We ran r2SCAN on TaGaCd$_2$N$_4$ (I$\bar{4}$2m) and found that its enthalpy of formation is -0.41 eV per atom. We ran r2SCAN on Mg$_{23}$Nd$_6$Si (Fm$\bar{3}$m) and found that its enthalpy of formation is -0.17 eV per atom. In the lab, Ag3Sn (Pmmn) shows a formation enthalpy of -16.8 kJ/mol, or -0.0435 eV/atom (298 K). When ε-Ag3Sn (Pmmn) is calculated with r2SCAN, the enthalpy of formation is 0.02 eV per atom. When KMo6Se2S10 (P-1) is calculated with r2SCAN, the enthalpy of formation is -0.90 eV per atom. We ran r2SCAN on Zr$_2$ScPS$_4$ (R$\bar{3}$m) and found that its enthalpy of formation is -1.59 eV per atom. When K$_2$Ge$_2$SiO$_7$ (P2$_1$) is calculated with r2SCAN+rVV10, the enthalpy of formation is -2.25 eV per atom. When Sc2Hf2Zr3NbN8 (Cmmm) is calculated with LDA, the enthalpy of formation is -2.12 eV per atom. We ran HSE06 on BiKO$_3$ (R$\bar{3}$c) and found that its enthalpy of formation is -1.10 eV per atom.